Within HISS, F_O in low-density a-InGaZnO4 (4.75 g/cm³) (at an O site originally bonded to In at 2.11 Å, In at 2.14 Å, In at 2.26 Å) (remark: a learned potential made the glass; not checked against measurements; one site in one model) is found to have a (-/+) CTL below the CBM of -0.28 eV.

Within DD-PBE0, interstitial O in amorphous In-Ga-Zn oxide (In:Ga:Zn = 2:1:3) (at a site where it rests at charge 0 as a peroxide ion, with O bonded to Zn at 1.90 Å, Zn at 2.05 Å, and O bonded to Zn at 2.08 Å, Zn at 2.12 Å, In at 2.14 Å) (remark: a learned potential made the glass; not checked against measurements, and a related check on crystals missed; one site in one model) is found to have a (2-/0) CTL below the CBM of 1.33 eV and a (2-/0) CTL above the VBM of 1.73 eV.

a substitutional nitrogen impurity (N_O) in amorphous In-Ga-Zn-O of composition In:Ga:Zn = 4:1:1 (at an O site originally bonded to In at 2.11 Å, In at 2.11 Å, In at 2.11 Å) was studied in HISS (remark: a learned potential made the glass; not checked against measurements, and a related check on crystals missed; a single hole may be bound too weakly; one site in one model; may include the glass's own relaxation), where its (0/+) CTL below the CBM equals 1.59 eV, its (-/0) CTL below the CBM equals 0.80 eV, its (0/+) CTL above the VBM equals 1.52 eV and its (-/0) CTL above the VBM equals 2.31 eV.

interstitial H in non-crystalline Ga-Zn oxide of metal ratio Ga:Zn = 1:2 (mean over samples) was studied in HISS (remark: a learned potential made the glass; not checked against measurements), where its level depth EC − ε(+1/-1) with each charge at its own most stable site (charge -1 limited to the hydride form) equals -0.09 eV and its depth of the thermodynamic transition level ε(+1/-1) below the CBM, using the most stable site for each charge equals -0.08 eV.

interstitial H in amorphous In-Ga-Zn oxide (In:Ga:Zn = 2:3:1) (mean over samples) was studied in HSE06 (relaxed in HSE06) (remark: a learned potential made the glass; not checked against measurements; the RPA puts such levels lower in energy), where its level depth EC − ε(+1/-1) with each charge at its own most stable site (charge -1 limited to the hydride form) equals -0.77 eV.

Within DFT-HSE06, N on O's site in amorphous In-Ga-Zn oxide (In:Ga:Zn = 2:2:1) (at an O site originally bonded to Ga at 1.86 Å, In at 2.09 Å, In at 2.23 Å) (remark: a learned potential made the glass; not checked against measurements, and a related check on crystals missed; the RPA puts such levels lower in energy; one site in one model; includes a lasting rearrangement of the glass) is found to have a (-/+) CTL below the CBM of 0.93 eV.

Within DD-PBE0, fluorine substituting for oxygen in amorphous gallium zinc oxide with Ga:Zn = 2:1 (at an O site originally bonded to Ga at 1.85 Å, Ga at 1.92 Å, Zn at 2.20 Å, Zn at 2.24 Å) (remark: a learned potential made the glass; not checked against measurements; one site in one model; may include the glass's own relaxation; includes a lasting rearrangement of the glass) is found to have a (-/+) CTL below the CBM of -0.20 eV.

Within HSE06 (relaxed in HSE06), chlorine substituting for oxygen in amorphous indium gallium oxide with In:Ga = 2:1 (at an O site originally bonded to Ga at 1.85 Å, In at 2.07 Å, In at 2.11 Å) (remark: a learned potential made the glass; not checked against measurements; one site in one model; may include the glass's own relaxation) is found to have a (-/+) CTL below the CBM of -1.49 eV.

one H substituting for O in amorphous In-Ga-Zn oxide (In:Ga:Zn = 10:1:1) (mean over 5 sites with 4 In around the site) was studied in DFT-HSE06 (remark: a learned potential made the glass; not checked against measurements; the RPA puts such levels lower in energy; leaves out sites that trap nothing; some of its traps are shallow in r2SCAN, and may ionise in a larger cell), where its (-/+) CTL below the CBM equals -0.99 eV and its energy separation EC − ET for the +1/-1 transition, each charge state having made any downhill hop equals -1.21 eV.

Within DFT-HSE06, a substitutional nitrogen impurity (N_O) in amorphous In-Ga-Zn-O of composition In:Ga:Zn = 5:1:6 (at an O site originally bonded to Zn at 2.02 Å, In at 2.14 Å, Zn at 2.24 Å, In at 2.36 Å) (remark: a learned potential made the glass; not checked against measurements, and a related check on crystals missed; the RPA puts such levels lower in energy; one site in one model) is found to have a (-/+) CTL below the CBM of 0.25 eV.

O interstitial in amorphous In-Ga-Zn-O (In:Ga:Zn = 4:2:3) (at a site where it rests at charge 0 as a peroxide ion, with O bonded to Ga at 1.96 Å, Zn at 2.07 Å, and O bonded to Zn at 2.19 Å, In at 2.29 Å, In at 2.37 Å) was studied in DFT-HSE06 (remark: a learned potential made the glass; not checked against measurements, and a related check on crystals missed; a single hole may be bound too weakly; one site in one model), where its (-/0) CTL below the CBM equals -0.24 eV, its (2-/-) CTL below the CBM equals 1.12 eV, its (-/0) CTL above the VBM equals 2.48 eV and its (2-/-) CTL above the VBM equals 1.12 eV.

Within DFT-HSE06, sulfur adatom on free-standing monolayer hexagonal BN (remark: the conduction band edge is a weakly bound state; such values missed their lab check) is found to have a (0/+) CTL below the CBM of 5.86 eV and a (-/0) CTL below the CBM of 2.00 eV.